First-principles data

Calculations on the seventh transition state in the aqueous cleavage of the Si-N bond of Si(NH2)3-NHSi(NH2)3 (a cluster model of silicon nitride) by HF with H3O⁺ (3 further explicit waters, etchant at 1 mol/L, its parts already together, associative path; at this point: H transfer) with B3LYP-D4/C-PCM yield a distance between the central Si and the leaving N of 1.954 Å and an imaginary frequency magnitude of 987 cm-1.

Calculations on the third intermediate in the aqueous cleavage of the Si-N bond of Si(NH2)(OH)2-NH2 (a cluster model of silicon nitride) by OH⁻ (3 further explicit waters, etchant at 1 mol/L, associative path; at this point: adduct) with B3LYP-D4/C-PCM yield a distance between the central Si and the leaving N of 1.760 Å.

With B3LYP-D4/C-PCM, we obtain for the first transition state in the aqueous cleavage of the Si-N bond of Si(NH2)3-N(SiH3)2 (a cluster model of silicon nitride) by HF2⁻ with NH4⁺ (3 further explicit waters, etchant at 1 mol/L, its parts already together, associative path; at this point: Si-F forms) a distance between the central Si and the leaving N of 1.725 Å, an imaginary frequency magnitude of 94 cm-1, a length of the forming Si–F bond of 2.420 Å and an attack angle relative to the bond to the leaving group of 78 degrees.

With B3LYP-D4/C-PCM, we obtain for the sixth transition state in the aqueous cleavage of the Si-N bond of Si(NH2)3-N(SiH3)2 (a cluster model of silicon nitride) by HF with HCl (3 further explicit waters, etchant at 1 mol/L, its parts already together, associative path; at this point: Si-N breaks) a distance between the central Si and the leaving N of 2.451 Å and an imaginary frequency magnitude of 97 cm-1.